DFT results

AuBiNb2O6 (space group Pmm2) was studied in MACE-MPA-0 (machine-learned potential) (remark: doubtful: it relaxed to a cell whose proportions differ from the given one's by over 8%), where its volume equals 14.8 Å³/atom.
Cu2InAlO4 (space group C2/m) was studied in GGA-PBE, where its calculated smallest direct gap equals 1.024 eV.